Simulation summary

When an F atom (in C2F3O2; bonded to C; one of 3 alike) of reacted CF3COOH (split into C2F3O2 (on Si) and H (on Si)) on clean (100) surface of silicon with p(2×2) ordering of buckled dimers (adsorbed at a surface density of 0.85 × 10¹⁴ per cm²) is calculated with HSE06 ΔSCF on r2SCAN+rVV10 geometries (remark: other products may be lower), the binding energy E$_b$ of the fluorine 1s level with respect to the vacuum level of the surface without adsorbates (calibrated to one measured line) is 692.48 eV.
We ran HSE06 hybrid DFT on a substitutional silicon impurity at the oxygen site in ferroelectric LiO$_3$Ta (space group R3c) and found that its distance between Si and its nearest neighbor O in the 0 charge state is 1.74 Å, its Si dopant offset from the lattice site at q = 0 is 0.82 Å, its distance between Si and its nearest neighbor Li in the -2 charge state is 2.31 Å and its Si dopant offset from the lattice site at q = -2 is 0.99 Å.
When wurtzite GaN with Zn on 16.7% of the cation sites and Hf on 16.7% of the cation sites ((0001) film at -2% biaxial strain, one quasi-random Ga32Zn8Hf8N48 cell) is calculated with DFT-LDA (remark: not checked against measurements), the longitudinal sound velocity v$_{33}$^D is 6.77 km/s.
We ran PBE0-D3(BJ) on gaseous Cu(dmamp) (dmamp: 1-dimethylamino-2-methyl-2-propoxo) and found that its molecular dipole is 5.13 D, its HOMO level is -5.18 eV, its calculated HOMO–LUMO gap is 3.79 eV, its E$_{ZPE}$ is 523.2 kJ mol⁻¹, its S⦵(298 K) is 429 J/(mol K) and its strongest IR band position (harmonic) is 2997 cm⁻¹.
We ran transition-state theory on optB88-vdW//r2SCAN+rVV10 on the reaction O-H* + Mo(NtBu)2(NMe2)2 → O-Mo(NtBu)2(NMe2)* + HNMe2 (Mo(NtBu)2(NMe2)2 = bis(tert-butylimido)bis(dimethylamido)molybdenum) at a full inhibitor layer of butylphosphonic acid (bound by BuPO3H2 + OH* → PC4H10O3* + H2O; 5.4 per nm²) on a-Al$_2$O$_3$ (7.2 OH/nm²) (1.11 nm² surface unit cell, gas-phase pressure of 10 Pa) (remark: not checked against measurements; crowded by its periodic images; from a constrained structure, not a true saddle; one patch of a glass that a learned potential made; the final products' energy is unknown; the reference layer relaxed to a lower form; the slab has a lower form; with estimated vibrations) and found that its log10 of the net rate per site in s⁻¹ at 150 °C, ignoring competing reactions is -218.6, its log10 of the net rate per site in s⁻¹ at 250 °C, ignoring competing reactions is -177.9 and its log10 of the net rate per site in s⁻¹ at 350 °C, ignoring competing reactions is -150.3.
We ran r2SCAN+rVV10 on one Mo atom on free-standing monolayer graphene with a single C vacancy at 6% biaxial stretching (relaxed adsorbed position, 71 atoms per periodic cell of the sheet) and found that its electron work function at the surface on the atom's side is 4.29 eV.
When a Zn atom (bonded to 5 O; 2.75 Å from the defect) at an O vacancy holding one H (charge +1; as H on metal; the missing O was bonded to 3 In and 1 Zn; nearest metals Zn at 1.9 Å, In at 2.2 Å, In at 2.6 Å, In at 2.7 Å and Zn at 2.7 Å) in amorphous In-Zn oxide (In:Zn = 1:1) is calculated with r2SCAN meta-GGA (remark: not checked against measurements; a learned potential made the glass; without the cell's charged background, about 0.2 eV higher per unit of positive charge; with the core hole its sign may differ), the initial-state ΔBE(Zn 1s) vs. the Zn mean in the defect-free film is -0.21 eV and the initial-state zinc 1s core-electron binding energy minus that of the same atom without the defect is 0.16 eV.
When the etch step SF6(g) → F (on 1 Zr) + F (on 2 Zr) + SF4 (on 1 Zr), where the SF4 is held only through its F, with no bond from its S to the surface (SF6 breaking its S-F bond) on clean monoclinic ZrO$_2$($\bar{1}$11) surface (lateral cell area of 1.33 nm²) is calculated with RPBE//r2SCAN+rVV10 (remark: not checked against measurements), the adsorption energy before reaction (negative if bound) is 0.30 eV.